Simulation summary

We ran harmonic transition-state theory on rev-vdW-DF2 on the reaction RhCl(PF3)2* + Al(CH3)2* → Al(CH3)2Cl* + Rh(PF3)2* on Rh(100) (remark: this method missed its lab check on barriers; a bond is so stretched that an adsorbate may be little more than its pieces) and found that its log10 of the forward rate constant in s⁻¹ (200 °C, per site at unit coverages) is 9.5, its log10 of the forward rate constant in s⁻¹ (300 °C, per site at unit coverages) is 10.0 and its log10 of the forward rate constant in s⁻¹ (400 °C, per site at unit coverages) is 10.3.
We ran r2SCAN + T-matrix and Boltzmann transport on interstitial As in MgO in Fm-3m (charge -1, no free-carrier scattering) (remark: this method missed its lab check on dopants that give free carriers; the defect's scattering is probably a little low) and found that its threshold defect concentration (lowering the lattice thermal conductivity at 300 K by 10%) is 8.9e+18 cm⁻³ and its threshold defect concentration (lowering the lattice thermal conductivity at 300 K by 50%) is 1.2e+20 cm⁻³.
We ran r2SCAN on HSE06 geometries on Ir on Al's site in wurtzite AlN in P63mc (charge -1, spin 3/2, about C3v symmetry, nucleus: N with 4 Al at 1.89 to 1.90 Å, 3.23 Å from the atom with the most spin) (remark: in a test radical the isotropic part was over 25% off the all-electron value) and found that its isotropic ¹⁴N hyperfine coupling a is 2.38 MHz and its axial ¹⁴N hyperfine coupling b (A∥ = a + 2b) is 0.40 MHz.
When a C atom (in C8H26N4Zr; bonded to 3 H and N; one of 8 alike) of reacted Zr(NMe2)4 (turned into C8H26N4Zr (with H2 from the slab, on O)) on amorphous SiO2 with 4.1 OH groups/nm² (adsorbate coverage of 0.69 per nm²) is calculated with r2SCAN ΔSCF on r2SCAN+rVV10 geometries (remark: not checked against measurements; one small patch, and a learned potential made the glass; the surface is metastable, as it has a lower form; other products may be lower), the core-level C 1s binding-energy shift (relative to C bonded to 3 H and N in gaseous Zr(NMe2)4, a mean over 8 such atoms) is 0.49 eV, the initial-state part of the C 1s shift (relative to C bonded to 3 H and N in gaseous Zr(NMe2)4, a mean over 8 such atoms) is 1.07 eV and the final-state (screening) part of the C 1s shift (relative to C bonded to 3 H and N in gaseous Zr(NMe2)4, a mean over 8 such atoms) is -0.58 eV.
We ran r2SCAN+rVV10 + harmonic transition-state theory on rescaled r2SCAN geometries and vibrations on S migration by the interstitial mechanism in TiSi in Pnma (in the fastest direction, along [010]) (remark: not checked against measurements; most of the impurity would be trapped at vacancies, so a measured diffusivity would be lower) and found that its log10 of the diffusivity in m²/s (100 °C) is -26.6, its log10 of the diffusivity in m²/s (400 °C) is -17.6, its log10 of the diffusivity in m²/s (800 °C) is -13.4, its activation energy of diffusion (Arrhenius slope at 400 °C) is 1.50 eV and its log10 of the diffusion prefactor D0 in m²/s (400 °C) is -6.3.
When Al on Au's site at the coherent twin boundary on (111) in Au in #225 (referenced to the corresponding site in the bulk crystal) is calculated with PBEsol on rescaled r2SCAN geometries (VASP) (remark: not checked against measurements), the site energy (0.0 Å from the fault's middle, in hexagonal stacking) is -0.025 eV and the site energy (2.4 Å from the fault's middle, in cubic stacking) is -0.019 eV.
When surface decomposition of CHNH* to HCN* + H* on the Al termination of Ni2Al3(10-11) is calculated with rev-vdW-DF2 (remark: not checked against measurements), the reaction energy (each species adsorbed separately) is 0.19 eV.
When the reaction Ba(NH3)2* + 2 F* → Ba vacancy + BaF2(NH3)2(g) at a top Ba atom (originally bonded to 7 F) on BaF2 (111) (A = 1.48 nm² per surface cell) is calculated with rev-vdW-DF2//r2SCAN+rVV10 (remark: not checked against measurements), the desorption energy of the etch product is 4.99 eV.
We ran r2SCAN+rVV10 on rescaled rev-vdW-DF2 geometries on subsurface interstitial F under the Mo/Si-terminated tetragonal MoSi2(110) surface (1.9 F atoms/nm², most stable site 2.15 to 4.3 Å deep) (remark: the same calculation in rev-vdW-DF2 missed its lab check on pure metals; metastable, as a structure with a displaced host atom lies over 1 eV lower) and found that its absorption energy (F taken from gaseous HF minus ½ H2, negative if exothermic) is 4.70 eV and its energy relative to F on the surface is 5.80 eV.
We ran HSE06 ΔSCF on r2SCAN+rVV10 geometries on a C atom (in C6H17N2OZr; bonded to 2 H, N and C; one of 2 alike) of the adsorbed product of the step O-Zr(NEtMe)3* + H2O → O-Zr(NEtMe)2(OH)* + HNEtMe (earlier: Zr(NEtMe)4 binds at O-H and loses NEtMe as HNEtMe) on hydroxylated hexagonal La2O3(0001), with 10.0 OH per nm² (coverage 0.83 per nm²) (remark: its lab check passed, but had no case like this; one of several forms of this termination; the surface is metastable, as it has a lower form; the product may have lower forms; a little less sure, as it converged slowly) and found that its core-level C 1s binding energy (from the vacuum level of the adsorbate-free surface, calibrated to one measured line) is 289.52 eV.
We ran ωB97M-V/SMD//B3LYP-D4 on the aqueous cleavage of the Si-Ge bond of Si(OH)-Ge at a corner of a ten-atom cage cut from silicon and capped with H, as on a (111) face, with Si elsewhere (a cluster model of SiGe) by HF (3 extra explicit H2O, [etchant] = 1 M, associative pathway) (remark: this method missed its lab check) and found that its electronic energy of the reactant complex relative to the separated reactants is -34.3 kJ/mol, its electronic energy of the first transition state relative to the separated reactants (Si-F forms and 2 H transfers) is 1.8 kJ/mol, its electronic energy of the first intermediate relative to the separated reactants (adduct) is -10.7 kJ/mol, its electronic energy of the second intermediate relative to the separated reactants (with the bond broken and a new group on the center) is -0.1 kJ/mol, its electronic energy of the third transition state relative to the separated reactants (H transfer) is 8.4 kJ/mol and its electronic energy of the product complex relative to the separated reactants is -106.9 kJ/mol.
When the formation of PtHBrCl2(CO)2 from PtCl2(CO)2 and HBr by gas-phase oxidative addition is calculated with transition-state theory with Eckart tunneling on ωB97M-V//ωB97X-D3(BJ) (remark: this method missed its lab check on rates; may be far slower at low pressure), the log10 of the rate constant in cm³ molecule⁻¹ s⁻¹ (100 °C, high-pressure limit) is -36.6, the log10 of the rate constant in cm³ molecule⁻¹ s⁻¹ (200 °C, high-pressure limit) is -31.7, the log10 of the rate constant in cm³ molecule⁻¹ s⁻¹ (300 °C, high-pressure limit) is -28.5 and the log10 of the rate constant in cm³ molecule⁻¹ s⁻¹ (400 °C, high-pressure limit) is -26.2.
When one Kr atom in amorphous TiSi2O6 is calculated with r2SCAN on r2SCAN+rVV10 geometries (remark: not checked against measurements; a learned potential made the glass; in some cells counted from a lower form of the glass), the barrier to diffusion (highest point of the easiest path through the glass, relative to the lowest site, median over 5 cells) is 2.12 eV.
When an ordered monolayer of the phosphonic acid C12H11O3P (R-PO(OH)2 → RPO3H* + H*, R = biphenyl-4-yl, H* on a surface anion) on clean monoclinic ZrO2(-111) is calculated with r2SCAN+rVV10 on rev-vdW-DF2 geometries (remark: not checked against measurements; a small difference, which magnifies errors; at one density or more, a proton has passed between the heads, so the equation gives their average form; at one density or more, protons moved, so the layer isn't quite the equation's product), the reaction energy per added molecule (on going from 2.25 to 4.51 per nm², negative if favourable) is -2.6 eV.
When H2O + ZrF3(NH2) → NH3 + ZrF3(OH) (in water) (solutes in molecular (undissociated) form, 1 M in pure water, implicit solvation only) is calculated with LC-ωPBE-D3(BJ)/SMD//B3LYP-D4 (remark: checked against only a few measurements), the Gibbs energy of reaction at 25 °C is -74.1 kJ/mol.
We ran LAK on r2SCAN geometries on an H on metal at an O vacancy holding one H (charge -1; with two electrons trapped on metals) in amorphous In-Ga-Zn-O (In:Ga:Zn = 2:3:1) (remark: such values missed their lab check, which had only other elements; a learned potential made the glass; some sites may ionize in a larger cell; some sites aren't minima in HSE06; some sites include a lasting rearrangement of the glass; most sites are probably less stable than at charge +1) and found that its size of the quadrupole coupling C_Q of ²H (mean over 30 sites) is 0.069 MHz, its size of the quadrupole coupling C_Q of ²H (lowest of 30 sites) is 0.035 MHz, its size of the quadrupole coupling C_Q of ²H (highest of 30 sites) is 0.114 MHz, its scatter (1σ) of the size of the quadrupole coupling C_Q of ²H (over 30 sites) is 0.021 MHz, its size of the quadrupole coupling C_Q of ²H (mean over the 7 sites where it's bonded to 1 Ga) is 0.081 MHz and its size of the quadrupole coupling C_Q of ²H (mean over the 3 sites where it's bonded to 2 Ga) is 0.094 MHz.